Calculated properties

With DFT (LDA), we obtain for SiC (space group P-6m2) (+3.6% biaxial strain in the (0001) plane) a strain-induced change in total energy of 70.71 meV atom⁻¹ and a direction-averaged in-plane stress σ_ip (positive for tension) of 22.91 GPa.
Calculations on TlBiMo2O6 (space group Pmm2) (+1.5% biaxial strain in the (100) plane) with rev-vdW-DF2 (remark: doubtful) yield a strain-induced change in total energy of 5.798 meV atom⁻¹.
With PET-OMAD-S+D3(BJ) (machine-learned potential), we obtain for laitakarite (Bi₄Se₃) ((0001) plane strained biaxially by -0.8%) a strain-induced change in total energy of 0.381 meV atom⁻¹ and a direction-averaged in-plane stress σ_ip (positive for tension) of -0.268 GPa.
Calculations on osbornite (TiN) ((001) plane strained biaxially by +1.5%) with PET-OMAD-S (machine-learned potential) yield a strain-induced change in total energy of 8.303 meV atom⁻¹ and a direction-averaged in-plane stress σ_ip (positive for tension) of 9.178 GPa.